Simulation summary

When the (110) surface of Rb₂TcCl₂I₄ in C2/m (18.3-Å-thick slab) is calculated with GGA-PBEsol, the density of states within about 0.2 eV of the Fermi energy is 1.294 states/eV per atom.
We ran r²SCAN on Ni₂Cu₂Al₃ in I4mm and found that its a-axis lattice constant is 2.921 Å, its unit-cell parameter c is 19.79 Å, its density ρ is 6.401 g/cc, its average nearest-neighbour interatomic distance is 2.477 Å and its average distance from Al to its 14 nearest neighbors is 2.674 Å.